Computed values

L10 PtZn in P4/mmm by DFT (PBE) -> formation energy from the elements -0.55 eV/atom
hexagonal Al2CO (aluminum monoxycarbide) in #187, (11-20) face, film thickness 6.9 Å by CHGNet 0.3.0 (machine-learned potential) -> surface energy per unit area 0.83 J/m^2
Sn2Si5C in P-42m by DFT-LDA -> mean density of states in a window of roughly ±0.4 eV centred on E_F 0.331 states/eV per atom
monoclinic ZnCd4S4Se in #8 by PET-MAD-S 1.6 (machine-learned potential) -> volume 24.7 Å³/atom
rhombohedral ScZnAlO4(11-20) slab in #160, film thickness 4.9 Å by DFT (PBE) -> VBM depth below vacuum 5.83 eV
orthorhombic LiSr2Ge3(010) slab in #58, film thickness 11.7 Å by PET-OMat-S (machine-learned potential) -> surface energy per unit area 0.34 J/m^2
trigonal MgCdSSe(11-20) slab in #156, film thickness 16.7 Å by HSE06@PBE -> calculated E_g (direct) 2.968 eV
CuSn4 in Ccce, (110) surface, 11.1 Å film by r2SCAN+SOC -> calculated bandgap 0.00 eV
tetragonal ordered Hf0.5Ti0.5N in #123 by DFT (PBE) (remark: doubtful: it includes the strain energy of another functional's geometry) -> formation energy from the elements -1.69 eV/atom
orthorhombic FePtNi2(110) slab in #47, film thickness 6.3 Å by DFT (PBEsol) -> work function 5.25 eV
α-stannous oxide, neutral vacancy on the Sn sublattice (VSn), -0.75% biaxial (001) strain, 32-atom supercell, O-rich conditions by r2SCAN meta-GGA (remark: doubtful: it includes the strain energy of another functional's geometry) -> defect formation energy -1.03 eV
orthorhombic LiCu3 in #69, neutral vacancy on the Cu sublattice (VCu) (site 1 of 2), biaxially strained by -0.5% in the (110) plane, cell of 32 atoms by DFT (PBE) -> average outward displacement of the defect's nearest neighbors -0.020 angstrom, greatest distance moved by any host atom 0.138 angstrom
orthorhombic CuAlH4(100) slab in #65, film thickness 5.9 Å by DFT (PBE) -> surface energy per unit area 0.74 J/m^2
Pb5SnSe6 in C2/m, (010) surface, 6.4 Å film by DFT (PBEsol) -> mean nearest-neighbour distance 2.913 angstrom, film thickness (nucleus to nucleus) 4.083 angstrom, shortest interatomic contact 2.835 angstrom
trigonal HfNb2CN2(10-10) slab in #164, film thickness 5.5 Å by vdW-DF-C09 (remark: doubtful: it includes the strain energy of another functional's geometry) -> surface energy per unit area 3.04 J/m^2
trigonal Cs5RbCl6 in #164, neutral vacancy on the Cl sublattice (VCl) (site 1 of 3), 36-atom simulation cell by r2SCAN+D3(BJ)-ATM -> maximum atom-resolved spin moment 0.019 Bohr magnetons